Calculations on rubidium palladium platinum carbide (Rb4PdPtC4) (C2/m) with AM05 (remark: doubtful: it includes the strain energy of another functional's geometry) yield an energy of mixing ΔE_mix (reference states: Rb2PdC2 and Rb2PtC2, both in space group P-3m1) of 0.342 meV/atom.